DFT results

- aqueous cleavage of the Si-O bond of Si(OH)2(O⁻)-OSiH3 (a cluster model of SiO2 in an alkali) by H3PO4, 3 further explicit waters, etchant at 1 mol/L, associative path: ωB97M-V/SMD//B3LYP-D4 (remark: this method missed its lab check) Gibbs energy barrier at 25 °C (largest rise from the reactants or any minimum reached first) 64.1 kJ/mol, log10 of the Eyring rate per bond in s⁻¹ (25 °C, 1 mol/L of etchant) 1.6
- substitutional Sn on the Se site in freestanding InSe monolayer: HSE06 hybrid DFT (remark: the defect holds the carrier little better than the perfect sheet does; such values missed their lab check) transition level above valence band (+2/+1) -0.44 eV, transition level below conduction band (+2/+1) 2.71 eV, transition level relative to the vacuum level (+2/+1) -6.87 eV
- fluorine-terminated m-ZrO2(-111) with a F surface density of 18.0 nm⁻², reaction Zr* + F* + HCOOH(g) → Zr(HCOO)* + HF(g) at a top Zr atom (originally bonded to already come out onto the surface, 6.4 Å from its site, and has 6 F), in a rebuilt form of the surface, 1.33 nm² cell: rev-vdW-DF2//r²SCAN+rVV10 (remark: not checked against measurements; includes a rearrangement of the surface; the surface has many rebuilt forms, and lower ones may exist; the surface is metastable, as it has a lower form) reaction energy of the ligand's uptake -0.08 eV
- amorphous InGaZnO4 of low density (5.53 g/cm³), O atom (bonded to 1 In, 1 Ga and 1 Zn; to 1 In, 1 Ga and 2 Zn without the defect; 2.84 Å from the defect) at an O vacancy holding one H (charge +1; as H on metal; the missing O was bonded to 2 In and 1 Ga; nearest metals In at 2.0 Å, In at 2.2 Å, Ga at 2.9 Å, Ga at 3.1 Å and Zn at 3.2 Å): HSE06 on r²SCAN geometries (remark: such values missed their lab check; a learned potential made the glass) quadrupole coupling C_Q of ¹⁷O 4.92 MHz